Hf2ZrSi2 (P4/mbm) | r²SCAN, from the elastic constants | longitudinal elastic wave velocity of the polycrystalline aggregate: 5.48 km/s | transverse elastic wave velocity v_t of the polycrystalline material: 3.28 km/s | Debye temperature (T_D) derived from the elastic tensor: 409 K
O6 Sn2 Ti1 (P42/mnm) | r²SCAN, from the elastic constants | longitudinal elastic wave velocity of the polycrystalline aggregate: 7.64 km/s | transverse elastic wave velocity v_t of the polycrystalline material: 4.14 km/s | Debye temperature (T_D) derived from the elastic tensor: 595 K
Li2ZrN2 (P-3m1) | r²SCAN, from the elastic constants | longitudinal elastic wave velocity of the polycrystalline aggregate: 8.36 km/s | transverse elastic wave velocity v_t of the polycrystalline material: 5.28 km/s | Debye temperature (T_D) derived from the elastic tensor: 793 K
Cu1 O2 Tm1 (R-3m) | r²SCAN, from the elastic constants | longitudinal elastic wave velocity of the polycrystalline aggregate: 5.05 km/s | transverse elastic wave velocity v_t of the polycrystalline material: 2.32 km/s | Debye temperature (T_D) derived from the elastic tensor: 306 K